Task: estimate the DFT (PBE) result for LaAlSi2 (#164).
Answer: mass density 4.24 g/cc, E_compound − E_competing phases -6 meV atom⁻¹, cohesive energy Ec 4.71 eV per atom and density of states at the Fermi energy 0.31 per eV per atom